Task: estimate the PET-OMAD-S (machine-learned potential) result for Y2InSn (Amm2).
Answer: shear modulus (VRH average) 31.66 GPa, Young's modulus E in the Hill approximation 81.31 GPa, Poisson's ratio (Voigt–Reuss–Hill average) 0.284, longitudinal sound velocity v_l (polycrystalline) 4.061 km s⁻¹, polycrystalline transverse sound velocity 2.230 km s⁻¹ and Debye temperature derived from elastic moduli 247.3 K

Q: What does rVV10 give for PdSiS4 (P-1)?
A: The V/N is 19.1 Å³/atom.

Q: What does PBEsol give for CsKO2Cl (Cm) (on the lattice of CsRbO2Cl)?
A: The lowest zone-centre optic mode frequency (negative when imaginary) is 53.13 cm-1.

Q: What does WC give for IrRh (P-6m2)?
A: The electronic density of states near the Fermi level (within about 0.2 eV) is 1.437 states/eV per atom and the ⟨v_F⟩ is 4.199 10⁵ m/s.

Task: estimate the HSE06 result for NbIrLi (P-62m) (in the unit cell of NbIrZn) (remark: doubtful).
Answer: electronic density of states near the Fermi level (within about 0.2 eV) 0.630 states/eV per atom

Q: What does PBEsol give for LaAgO (P4/nmm)?
A: The V/N is 20.6 Å³/atom.

Task: estimate the PBEsol result for GaNbF6 (Fm-3m).
Answer: V/N 22.4 Å³/atom

Q: What does MS-PBEl give for ZnSnBi2 (I-42d) (+1.5% uniaxial strain along [001], other dimensions held)?
A: The calculated band-gap energy is 0.00 eV.

Q: What does r2SCAN give for palmierite-type Ba3Nb2O8 (R-3m) (-2.4% biaxial strain in the (0001) plane, other dimensions held)?
A: The energy relative to the unstrained structure is 9.415 meV/atom and the average in-plane normal stress (+ tensile, − compressive) is -3.815 GPa.

Q: What does vdW-DF3-opt1 give for Ti3Ta2NbCu3Ru3 (Cmm2)?
A: The V/N is 14.6 Å³/atom.

Task: estimate the r2SCAN+D3(BJ)-ATM result for LaAlB2O6 (R-3).
Answer: m_h* (harmonic average over directions) 2.405 mₑ

Q: What does optB88-vdW give for ScWV4 (F-43m)?
A: The V/N is 15.1 Å³/atom.

Q: What does rVV10 give for Bi2Sb2SeSTe4 (P2/m)?
A: The V/N is 32.5 Å³/atom.

Task: estimate the PBEsol result for Mg2SnSe4 (I-42m) (in the unit cell of Mg2GeSe4).
Answer: lowest zone-centre optic mode frequency (negative when imaginary) 66.73 cm-1, average ε_∞ 6.146, n_avg (long-wavelength limit, mean over directions) 2.479 and linear birefringence (e-ray index minus o-ray index) -0.012

Task: estimate the PBEsol result for YAuOS (Cmme).
Answer: electron effective mass m* 1.19 mₑ

Task: estimate the HSE06 result for AlGa3P2Sb2 (Pm).
Answer: V/N 24.4 Å³/atom

Task: estimate the PBEsol result for YScIn2N4 (P-42m) (remark: without LO-TO splitting).
Answer: ω_max(Γ) 607 cm-1

Q: What does HSE06 give for Zr2InN (R3m)?
A: The electronic density of states near the Fermi level (within about 0.2 eV) is 0.343 states/eV per atom and the ⟨v_F⟩ is 5.069 10⁵ m/s.

Task: estimate the PET-OMat-S (machine-learned potential) result for SrCaTe6 (P-4).
Answer: E_form -0.73 eV per atom

Q: What does PBEsol give for KGeBi (R3m)?
A: The V/N is 33.5 Å³/atom.

Task: estimate the rigid-ion Morse (force field) result for BaSrCu4O4 (I-4m2) (remark: doubtful: it relaxed to a cell whose proportions differ from the given one's by over 8%).
Answer: V/N 14.9 Å³/atom

Task: estimate the evGW0@r2SCAN result for LaTaO4 (Cmc21).
Answer: calculated band-gap energy 5.56 eV

Task: estimate the LDA result for trigonal K2SiH6.
Answer: Debye temperature derived from elastic moduli 467.7 K

Q: What does r2SCAN give for Rb2Be2BrCl5 (Cm)?
A: The avg. NN distance (Cl) is 1.996 Å and the avg. NN distance (Br) is 2.238 Å.

Q: What does WC give for Y2Ag2Te3Se (Cm) (remark: doubtful: it includes the strain energy of another functional's geometry)?
A: The mixing energy relative to YAgSe2 and YAgTe2 in the P-421m structure is 4.538 meV/atom.

Q: What does HSE06 give for Ag2ZnSiO4 (Pc) (under biaxial strain of -3% in the (001) plane)?
A: The calculated direct band gap is 2.437 eV, the energy relative to the unstrained structure is 7.923 meV/atom and the average in-plane normal stress (+ tensile, − compressive) is -3.069 GPa.

Q: What does PBEsol+D3(BJ) give for MgBeSn2P2As2 (P1) (+2% biaxial strain in the (001) plane)?
A: The calculated band-gap energy is 0.66 eV.

Q: What does HSE06 give for LaAu2B2C (I4/mmm)?
A: The elastic stiffness coefficient c33 is 269.1 GPa, the elastic stiffness coefficient c44 is 59.31 GPa, the Poisson's ratio (Voigt–Reuss–Hill average) is 0.322, the longitudinal sound velocity v_l (polycrystalline) is 4.653 km s⁻¹, the polycrystalline transverse sound velocity is 2.382 km s⁻¹ and the Debye temperature derived from elastic moduli is 325.6 K.

Task: estimate the WC result for Au4SnSb (P4mm).
Answer: electronic density of states near the Fermi level (within about 0.4 eV) 0.319 states/eV per atom

Q: What does r2SCAN+D3(BJ)-ATM give for Ti4Pt4In2BiSb (I-4) (ε_[110] = +1.5%, uniaxial)?
A: The energy relative to the unstrained structure is 2.127 meV/atom and the uniaxial normal stress (compression negative) is 2.296 GPa.

Task: estimate the PBEsol result for C40 VSi2 (P6222) (+0.75% shear strain between [11-20] and [1-100]) (remark: without LO-TO splitting).
Answer: ω_max(Γ) 427 cm-1

Q: What does r2SCAN give for CdZn2Se3 (Imm2)?
A: The lattice parameter a is 4.094 Å, the unit-cell parameter b is 12.34 Å, the c is 5.844 Å, the density ρ is 5.402 g cm⁻³, the mean NN distance is 2.483 Å and the min. Se–1NN distance is 2.452 Å.